Q: What does HISS give for KGaPo2 (space group I4/mcm)?
A: The mean electron mass is 0.25 electron masses.

Q: What does r²SCAN give for orthorhombic BaIn2S2Se2 (space group Cccm)?
A: The mean electron mass is 0.28 electron masses.

Task: estimate the r²SCAN result for monoclinic In2Ga2BNP4 (space group Cm).
Answer: mean electron mass 0.35 electron masses

Task: estimate the GLLB-SC result for trigonal CaZn2P2 (space group P-3m1).
Answer: mean electron mass 0.32 electron masses